Calculated properties

α-cristobalite SiO$_{2}$(101) surface with 4.9 single silanols/nm², etch step (*O)SiF2(CH3) + HF(g) + NH3(g) → *OH + NH3(g) + SiF3(CH3)(g) (HF breaking the last Si-O back bond, with NH3 as the proton's relay), 1.63 nm² surface cell by rev-vdW-DF2//r²SCAN+rVV10 (remark: not checked against measurements; a proton is already shared or passed in the adsorbed state) => coadsorption energy E$_{coads}$ of both reactant molecules (negative = bound) -1.72 eV